Computed values

MnIn<sub>2</sub>Cr<sub>2</sub>S<sub>6</sub> (C2/m), at 300 K by r2SCAN meta-GGA → wavenumber below which vibrational modes carry 50% of the heat current 45 cm⁻¹, wavenumber below which vibrational modes carry 90% of the heat current 135 cm⁻¹